DFT results

PbAg₂Se₂ (No. 164)
functional: LDA
modulus of rigidity (Hill average): 19.05 GPa
Young's modulus (Voigt–Reuss–Hill average): 52.45 GPa
elastic stiffness coefficient c11: 94.42 GPa
elastic stiffness coefficient c12: 59.37 GPa
elastic stiffness coefficient c13: 58.02 GPa
elastic stiffness coefficient c33: 96.91 GPa

ordered CrTe₀.₇₅Se₁.₂₅ (No. 146)
functional: SevenNet-0 (machine-learned potential)
modulus of rigidity (Hill average): 37.34 GPa
Young's modulus (Voigt–Reuss–Hill average): 94.25 GPa
highest phonon frequency at q = 0 for the cell used in the calculation: 214.5 cm^-1
mixing energy relative to CrSe₂ and CrTe₂ in the Pa3̄ structure: 1.342 meV/atom
Poisson's ratio (Hill): 0.262
polycrystalline longitudinal elastic wave velocity vl: 4.215 km/s

Li₂MgSnSe₄ (No. 10)
functional: PBEsol
modulus of rigidity (Hill average): 27.87 GPa
Young's modulus (Voigt–Reuss–Hill average): 68.95 GPa
Poisson's ratio (Hill): 0.237
polycrystalline longitudinal elastic wave velocity vl: 4.104 km/s
shear sound speed (polycrystalline): 2.409 km/s
θD from the mean sound velocity: 290.8 K

Sc₂Mn₂Al (No. 71)
functional: MACE-MPA-0 (machine-learned potential)
modulus of rigidity (Hill average): 34.87 GPa
Young's modulus (Voigt–Reuss–Hill average): 92.21 GPa
Poisson's ratio (Hill): 0.322
polycrystalline longitudinal elastic wave velocity vl: 5.446 km/s
shear sound speed (polycrystalline): 2.789 km/s
θD from the mean sound velocity: 363.2 K

MgZn₃S₃Te (No. 156)
functional: PET-MAD-S 1.6 (machine-learned potential)
modulus of rigidity (Hill average): 26.70 GPa
Young's modulus (Voigt–Reuss–Hill average): 69.99 GPa
elastic stiffness coefficient c11: 98.44 GPa
elastic stiffness coefficient c12: 46.07 GPa
elastic stiffness coefficient c13: 37.15 GPa
elastic stiffness coefficient c33: 116.7 GPa

Be₄CdS₅ (No. 119)
functional: r2SCAN
modulus of rigidity (Hill average): 48.75 GPa
Young's modulus (Voigt–Reuss–Hill average): 123.7 GPa
elastic stiffness coefficient c11: 165.5 GPa
elastic stiffness coefficient c12: 30.38 GPa
elastic stiffness coefficient c13: 65.01 GPa

CsLaSSe (No. 160)
functional: PET-OMat-S (machine-learned potential)
modulus of rigidity (Hill average): 18.32 GPa
Young's modulus (Voigt–Reuss–Hill average): 46.33 GPa
elastic stiffness coefficient c11: 61.94 GPa
elastic stiffness coefficient c12: 19.64 GPa
elastic stiffness coefficient c13: 19.12 GPa
elastic stiffness coefficient c33: 55.49 GPa

Li₂MgGeTe₄ (No. 82)
functional: PET-MAD-S 1.6 (machine-learned potential)
modulus of rigidity (Hill average): 10.98 GPa
Young's modulus (Voigt–Reuss–Hill average): 28.84 GPa
elastic stiffness coefficient c11: 33.91 GPa
elastic stiffness coefficient c12: 19.92 GPa
elastic stiffness coefficient c13: 22.08 GPa
elastic stiffness coefficient c33: 36.80 GPa

NaLi₂BiI₆ (No. 146)
functional: PET-OMat-S (machine-learned potential)
modulus of rigidity (Hill average): 6.56 GPa
Young's modulus (Voigt–Reuss–Hill average): 17.12 GPa
elastic stiffness coefficient c11: 24.12 GPa
elastic stiffness coefficient c12: 10.65 GPa
elastic stiffness coefficient c13: 9.39 GPa
elastic stiffness coefficient c33: 24.15 GPa

VWCuPt (No. 47)
functional: PET-OMat-S (machine-learned potential)
modulus of rigidity (Hill average): 72.74 GPa
Young's modulus (Voigt–Reuss–Hill average): 196.6 GPa
Poisson's ratio (Hill): 0.351
polycrystalline longitudinal elastic wave velocity vl: 4.674 km/s
shear sound speed (polycrystalline): 2.240 km/s
θD from the mean sound velocity: 310.2 K

PoTeSe4 (P2/m)
functional: rVV10
modulus of rigidity (Hill average): 15.23 GPa
Young's modulus (Voigt–Reuss–Hill average): 39.62 GPa
highest phonon frequency at q = 0 for the cell used in the calculation: 195.1 cm^-1
mixing energy relative to TeSe₂ and PoSe₂ in the R3̄m structure: 1.561 meV/atom
Poisson's ratio (Hill): 0.301

PbFCl-type LaSF
functional: PET-OMAD-S (machine-learned potential)
modulus of rigidity (Hill average): 34.91 GPa
Young's modulus (Voigt–Reuss–Hill average): 91.73 GPa
elastic stiffness coefficient c11: 126.1 GPa
elastic stiffness coefficient c12: 67.78 GPa
elastic stiffness coefficient c13: 52.19 GPa
elastic stiffness coefficient c33: 142.5 GPa

RbHgInF₆ (No. 149)
functional: PBEsol
modulus of rigidity (Hill average): 9.12 GPa
Young's modulus (Voigt–Reuss–Hill average): 24.50 GPa
elastic stiffness coefficient c11: 54.68 GPa
elastic stiffness coefficient c12: 37.57 GPa
elastic stiffness coefficient c13: 17.23 GPa

InB2As2Sb (Imm2)
functional: PET-OMAD-S (machine-learned potential)
modulus of rigidity (Hill average): 47.88 GPa
Young's modulus (Voigt–Reuss–Hill average): 121.7 GPa
Poisson's ratio (Hill): 0.271
polycrystalline longitudinal elastic wave velocity vl: 5.020 km/s
shear sound speed (polycrystalline): 2.813 km/s
θD from the mean sound velocity: 351.4 K

Li₂Zn₂AsP (No. 8)
functional: MACE-MPA-0+D3(BJ) (machine-learned potential)
modulus of rigidity (Hill average): 31.81 GPa
Young's modulus (Voigt–Reuss–Hill average): 83.49 GPa
highest phonon frequency at q = 0 for the cell used in the calculation: 352.8 cm^-1
mixing energy relative to LiZnAs and LiZnP in the P63mc structure: 2.307 meV/atom
Poisson's ratio (Hill): 0.312
polycrystalline longitudinal elastic wave velocity vl: 5.097 km/s

V3FeO6 (R3)
functional: PET-OMat-S (machine-learned potential)
modulus of rigidity (Hill average): 33.25 GPa
Young's modulus (Voigt–Reuss–Hill average): 93.73 GPa
mixing energy relative to Fe₂O₃ and V₂O₃ in the R3̄c structure: 7.968 meV/atom
Poisson's ratio (Hill): 0.409
polycrystalline longitudinal elastic wave velocity vl: 6.757 km/s
shear sound speed (polycrystalline): 2.647 km/s

TaWRu₃Co₃ (No. 99)
functional: SevenNet-0 (machine-learned potential)
modulus of rigidity (Hill average): 54.51 GPa
Young's modulus (Voigt–Reuss–Hill average): 152.9 GPa
elastic stiffness coefficient c11: 304.0 GPa
elastic stiffness coefficient c12: 218.7 GPa
elastic stiffness coefficient c13: 248.3 GPa
elastic stiffness coefficient c33: 325.0 GPa

CsRbHg₂Bi₂ (No. 99)
functional: MACE-MPA-0 (machine-learned potential)
modulus of rigidity (Hill average): 6.07 GPa
Young's modulus (Voigt–Reuss–Hill average): 15.81 GPa
elastic stiffness coefficient c11: 23.99 GPa
elastic stiffness coefficient c12: 5.09 GPa
elastic stiffness coefficient c13: 10.25 GPa
elastic stiffness coefficient c33: 21.05 GPa

LaCo2PbSi (I4mm)
functional: PET-OMat-S (machine-learned potential)
modulus of rigidity (Hill average): 36.91 GPa
Young's modulus (Voigt–Reuss–Hill average): 95.81 GPa
elastic stiffness coefficient c11: 141.9 GPa
elastic stiffness coefficient c12: 68.95 GPa
elastic stiffness coefficient c13: 68.79 GPa
elastic stiffness coefficient c33: 72.92 GPa

Sc₄InN₂S (No. 187)
functional: PET-MAD-S 1.6 (machine-learned potential)
modulus of rigidity (Hill average): 92.03 GPa
Young's modulus (Voigt–Reuss–Hill average): 213.9 GPa
elastic stiffness coefficient c11: 232.0 GPa
elastic stiffness coefficient c12: 45.35 GPa
elastic stiffness coefficient c13: 41.51 GPa
elastic stiffness coefficient c33: 229.6 GPa

Ta₃Ir₆Cu₂Au (No. 71)
functional: MACE-MPA-0 (machine-learned potential)
modulus of rigidity (Hill average): 108.5 GPa
Young's modulus (Voigt–Reuss–Hill average): 287.1 GPa
highest phonon frequency at q = 0 for the cell used in the calculation: 185.9 cm^-1
mixing energy relative to TaIr₂Cu and TaIr₂Au in the I4/mmm structure: -1.634 meV/atom
Poisson's ratio (Hill): 0.324
polycrystalline longitudinal elastic wave velocity vl: 4.724 km/s

Hf₂H₄SeS₃ (No. 8)
functional: HSE06+D3(BJ)
modulus of rigidity (Hill average): 15.35 GPa
Young's modulus (Voigt–Reuss–Hill average): 36.88 GPa
Poisson's ratio (Hill): 0.201
polycrystalline longitudinal elastic wave velocity vl: 2.933 km/s
shear sound speed (polycrystalline): 1.794 km/s
θD from the mean sound velocity: 222.3 K

MgSnS₃ (No. 62)
functional: PET-OMAD-S (machine-learned potential)
modulus of rigidity (Hill average): 25.13 GPa
Young's modulus (Voigt–Reuss–Hill average): 67.27 GPa
Poisson's ratio (Hill): 0.338
polycrystalline longitudinal elastic wave velocity vl: 5.118 km/s
shear sound speed (polycrystalline): 2.529 km/s
θD from the mean sound velocity: 310.3 K

In₃Al₃NP₅ (No. 156)
functional: PET-OMat-S (machine-learned potential)
modulus of rigidity (Hill average): 39.04 GPa
Young's modulus (Voigt–Reuss–Hill average): 99.98 GPa
elastic stiffness coefficient c11: 133.3 GPa
elastic stiffness coefficient c12: 48.71 GPa
elastic stiffness coefficient c13: 41.51 GPa
elastic stiffness coefficient c33: 153.3 GPa